Calculations on CsRbKP (F4̄3m, cubic) with DFT (PBEsol) (remark: doubtful) yield an ε(0) of 26.2.

With DFT (PBEsol), we obtain for CaBiAsO₆ (P312, trigonal) (-0.5% (112̄0) biaxial strain) an ε(0) of 12.2.

With DFT (PBEsol), we obtain for InBN₂ (P4̄m2, tetragonal) (P = 3 GPa) (remark: doubtful) an ε(0) of 17.3.

Calculations on CaMg2P2O8 (P-3) with DFT (r2SCAN) yield an ε(0) of 6.8.